Calculated properties

HSE gives AgAu₂Pb (Cmc2₁) a theoretical E_gap of 0.00 eV.
r²SCAN predicts that Sn₅C₃Ge₂ (P3m1) has an E_f of 0.70 eV atom⁻¹.
GGA-PBEsol predicts that SrCa₄MgO₆ (C2/m) has a volume per atom of 13.5 A^3/atom.
DD-r2SCANH predicts that CaTiN₂ (Pmmn) has a theoretical E_gap of 1.75 eV.
PET-MAD-S 1.6 (machine-learned potential) predicts that Pd₃Al (I4/mmm) (remark: without LO-TO splitting) has a highest-frequency Γ mode without LO–TO splitting of 240 cm⁻¹.
GAM predicts that PtCu₅Ti₄ (P3m1) has a N(E) within ~0.2 eV of EF of 0.812 states/eV per atom.
r²SCAN gives YTaN₂O (P3₂21) (remark: doubtful: it includes the strain energy of another functional's geometry) a ΔE (vs. Fmmm phase) of -11.11 meV/atom.
MACE-MPA-0 (machine-learned potential) gives Ni₇Pd₂ (P6̄2m) a G_VRH of 37.63 GPa, a Young's modulus (Voigt–Reuss–Hill average) of 105.6 GPa, an elastic stiffness constant C11 of 245.5 GPa, an elastic stiffness constant C12 of 180.9 GPa, an elastic stiffness constant C13 of 112.5 GPa and an elastic stiffness constant C33 of 332.8 GPa.
rev-vdW-DF2 predicts that rock-salt LuBi (Fm-3m) has a N(E) within ~0.2 eV of EF of 0.150 states/eV per atom.
GGA-PBEsol predicts that LaNi₂SiN (Cmcm) has a R at 589 nm of 50.91 %, a n(589 nm) of 2.425, an optical extinction coefficient at a wavelength of 589 nm of 2.833, a n(193 nm) of 1.958 and an optical extinction coefficient at a wavelength of 193 nm of 1.523.
r²SCAN gives La₂CdPtO₆ (R3̄) (under uniaxial strain of +2.4% in the [11̄00] direction) a theoretical smallest direct gap of 2.116 eV.
HSE predicts that wolframite-type GaTaO₄ ((001) in-plane biaxial strain of +3%, no out-of-plane cell relaxation) has an effective mass of electrons of 0.86 m₀.
MACE-MPA-0 (machine-learned potential) gives SrAu₂GaAl (I4̄m2) an E_f of -0.61 eV atom⁻¹.
GGA-PBEsol gives Pt₂Co₃ (P3̄m1) an elastic stiffness constant C44 of 3.91 GPa and a largest atomic spin magnetic moment of 1.910 μB.
MACE-MPA-0 (machine-learned potential) predicts that V₂Ni₁₂Si₇ (P3̄) has an E_f of -0.48 eV atom⁻¹.
r2SCAN+rVV10 gives C6H2F4O2 (P21/c) (at 1 GPa) a theoretical E_gap of 3.20 eV.